Calculated properties

1. a Si vacancy near the interface of SiO2 on 4H-SiC(1-100), 3.7 Å into the 4H-SiC from interface 1, at a site bonded to 4 C: TASK (remark: one site in one model; a metastable level in HSE06; the defect moves or rebonds away from this site; the same calculation in HSE06 missed its lab check) transition level above valence band of 4H-SiC (+1/-1) 1.32 eV
2. single Br atom on free-standing graphene with a divacancy whose 4 edge carbons are substituted by N, as landed: rev-vdW-DF2 on r2SCAN+rVV10 geometries net spin moment 1 μB
3. diamond (C), substitutional lithium, charge -1, spin 1, about Cs symmetry, nucleus: C with 4 C at 1.53 to 1.55 Å, 4.48 Å from the atom with the most spin, mean of 2 alike: DD-PBE0 on HSE06 geometries isotropic ¹³C hyperfine coupling a 8.31 MHz, axial ¹³C hyperfine coupling b (A∥ = a + 2b) 1.46 MHz, net spin on the atom (in its Voronoi cell) 0.021 electrons
4. interstitial Zn near the interface of amorphous SiO2 on amorphous InGaZnO4 (model 2), 3.9 Å into the amorphous SiO2 from interface 2, bonded to 3 O at charge +2, unbonded at charge 0: HSE06 hybrid DFT (remark: one site in one model; one charge is only metastable; this method missed its lab check) transition level above valence band of amorphous InGaZnO4 (+1/0) 3.43 eV, transition level below conduction band of amorphous InGaZnO4 (+1/0) -0.81 eV, transition level above valence band of amorphous SiO2 (+1/0) 4.37 eV, transition level below conduction band of amorphous SiO2 (+1/0) 3.10 eV
5. Si0.5Ge0.5(100) surface with OH on the Si atom and H on the Ge atom of every dimer, on alternating sides of the dimer row, etch step (*GeH)(*Si)2Si(OH) + HF(g) + HF(g) → (*Si)2SiF(OH) + *GeH2 + HF(g) (HF breaking the Si-Ge dimer bond, with a second HF as the proton's relay), silicon atom with starting bonds of 1.66 Å to oxygen, 2.35 and 2.36 Å to silicon and 2.47 Å to germanium, losing the 2.47 Å bond, 1.22 nm² simulation cell: RPBE//r2SCAN+rVV10 (remark: r2SCAN+rVV10 missed its lab check on barriers; a higher saddle may lie on the way; one random arrangement of the alloy) activation barrier (from the adsorbed state) 1.42 eV, transition-state energy (relative to the separated reactants) 0.75 eV, reverse barrier (from the adsorbed products) 1.76 eV
6. amorphous In-Ga-Zn oxide (In:Ga:Zn = 1:4:1), In atom (bonded to 6 O; 3.72 Å from the defect) at interstitial H (charge -1; as H on metal; nearest metals In at 1.8 Å, In at 3.0 Å, Ga at 3.1 Å, Ga at 3.2 Å and Ga at 3.2 Å): HSE06 on r2SCAN geometries (remark: such values missed their lab check, which had only other elements; a learned potential made the glass; usually not the lowest form at this charge; includes a lasting rearrangement of the glass) quadrupole coupling C_Q of ¹¹⁵In -141 MHz
7. clean cobalt (0001) surface, ordered monolayer of the alkyne C20H38 (R-C≡CH → RCC* + ½ H2, R = octadecyl), 4.76 molecules/nm², 1 per cell: optB88-vdW on rev-vdW-DF2 geometries (remark: not checked against measurements; noisy by about 0.05 eV) work function of the uncoated surface 5.25 eV
8. wurtzite-type Zn0.67Mg0.33O(0001) capacitor with Al-terminated CoAl(001) electrodes at zero bias, 8 cation planes thick, ordered alloy with zigzag chains of the rarer cation, CsCl-type CoAl strained to fit the film, single domain, planes counted from the interface that the polarization points away from: r2SCAN+rVV10 (remark: not checked against measurements; an interface reacted) mean cation Bader charge in cation plane 1 1.29 e, mean cation Bader charge in cation plane 2 1.40 e, mean cation Bader charge in cation plane 3 1.40 e, mean cation Bader charge in cation plane 4 1.40 e, mean cation Bader charge in cation plane 5 1.40 e, mean cation Bader charge in cation plane 6 1.40 e
9. AlN(0001) with three F for every four top Al atoms, recoil ejection of Al from the surface, Al launched straight out along the surface normal, E_recoil = 18.23 eV, 3×Al-N + 2×Al-F bonds, 1.69 Å under the highest atom, A = 1.00 nm², T = 0 K, one run: r2SCAN molecular dynamics rise of the Al (at 41.78 fs) 3.57 Å, rise of the Al (at 48.82 fs) 4.01 Å, rise of the Al (at 58.16 fs) 4.53 Å, rise of the Al (at 68.61 fs) 5.04 Å, rise of the Al (at 80 fs) 5.54 Å
10. polar orthorhombic Hf0.5Zr0.5O2 (space group Pca2_1) with 6.25% of the cations replaced by Ge and 6.25% by Ti, 0 GPa, one Hf14Zr14Ge2Ti2O64 quasirandom supercell, spatially uniform +P to −P switching, tetragonal pathway: DFT-LDA (remark: the same calculation in r2SCAN+rVV10 missed its lab check; real films switch at far lower fields) intrinsic coercive field from the path's steepest slope (forward) 8.9 MV/cm, intrinsic coercive field from the path's steepest slope (backward) 9.6 MV/cm
11. gas-phase dissociative ionization e⁻ + SiMe3(OiPr) → SiMe2(OiPr)⁺ + CH3 + 2 e⁻: CCSD(T)//ωB97X-D3(BJ) (remark: not checked against measurements) thermochemical threshold energy at 0 K 9.83 eV
12. Li/Y co-substituted ZnO in the layered hexagonal phase, kept flat, with cation-site fractions of 8.33% and 8.33%, respectively, relaxed lattice parameters and positions (zero stress), one Zn40Li4Y4O48 SQS, no configurational averaging: r2SCAN+rVV10 effective coordination number of Zn 4.2, mean bond length of Zn 2.017 Å, effective coordination number of Li 4.2, mean bond length of Li 2.058 Å, effective coordination number of Y 4.7, mean bond length of Y 2.162 Å